First-principles data

Mg2B3 (R-3m); r2SCAN; calculated density: 2.51 g/cm^3; energy relative to competing phases: 3 meV atom⁻¹; cohesive energy per atom: 4.56 eV per atom; electronic DOS g(EF): 0.23 per eV per atom
HgZn34PtTe36 (Cm); r2SCAN+rVV10; calculated density: 5.89 g/cm^3; energy relative to competing phases: 30 meV atom⁻¹; cohesive energy per atom: 2.64 eV per atom
Cu2NiSi (P21/m); r2SCAN; calculated density: 7.95 g/cm^3; energy relative to competing phases: 50 meV atom⁻¹; cohesive energy per atom: 4.48 eV per atom; electronic DOS g(EF): 0.36 per eV per atom
Pb3Ru4O13 (Pmma); r2SCAN; calculated density: 7.67 g/cm^3; energy relative to competing phases: -15 meV atom⁻¹; cohesive energy per atom: 4.74 eV per atom
Pd4Te (Fdd2); r2SCAN; calculated density: 11.09 g/cm^3; energy relative to competing phases: 49 meV atom⁻¹; cohesive energy per atom: 3.92 eV per atom; electronic DOS g(EF): 0.65 per eV per atom [experiment: Pd4Te (primitive cubic): density = 11.4 g/cm³ (pycnometry)]
Cd6Si2As5I5 (C2); r2SCAN+rVV10; calculated density: 5.33 g/cm^3; energy relative to competing phases: 19 meV atom⁻¹; cohesive energy per atom: 2.62 eV per atom
Y2Fe9Al8 (R-3m); r2SCAN; calculated density: 5.39 g/cm^3; energy relative to competing phases: 10 meV atom⁻¹; cohesive energy per atom: 4.48 eV per atom; electronic DOS g(EF): 0.38 per eV per atom
Sr6Ge2V3O16 (I4/mmm); r2SCAN; calculated density: 5.67 g/cm^3; energy relative to competing phases: 69 meV atom⁻¹; cohesive energy per atom: 5.72 eV per atom; electronic DOS g(EF): 0.12 per eV per atom
LaCo4Si3P9 (R3); r2SCAN+rVV10; calculated density: 5.12 g/cm^3; energy relative to competing phases: 15 meV atom⁻¹; cohesive energy per atom: 4.78 eV per atom
Nb2FeAl3 (P4332); r2SCAN; calculated density: 5.92 g/cm^3; energy relative to competing phases: -41 meV atom⁻¹; cohesive energy per atom: 5.13 eV per atom; electronic DOS g(EF): 0.50 per eV per atom
BiZn2O2(PO4) (Pnma); r2SCAN; calculated density: 6.32 g/cm^3; energy relative to competing phases: 11 meV atom⁻¹; cohesive energy per atom: 4.46 eV per atom
Rb7TlCrMo7Sb8O48 (Cm); r2SCAN; calculated density: 4.95 g/cm^3; energy relative to competing phases: 17 meV atom⁻¹; cohesive energy per atom: 4.75 eV per atom
orthorhombic BaCl2 (Pnma); r2SCAN; calculated density: 3.89 g/cm^3; energy relative to competing phases: -2876 meV atom⁻¹; cohesive energy per atom: 4.49 eV per atom [experiment: density = 3.9 g/cm³ (given as relative density), cohesive energy = 1282 kJ/mol (298 K, enthalpy of atomisation at 298.15 K)]
VP2O7 (I212121); r2SCAN+U; calculated density: 2.90 g/cm^3; energy relative to competing phases: 29 meV atom⁻¹
Rh4Ge3Sb6Se3 (R-3); r2SCAN+rVV10; calculated density: 7.36 g/cm^3; energy relative to competing phases: 54 meV atom⁻¹; cohesive energy per atom: 4.21 eV per atom
Ca2FeTaO6 (P21/c); r2SCAN+U; calculated density: 5.86 g/cm^3; energy relative to competing phases: -22 meV atom⁻¹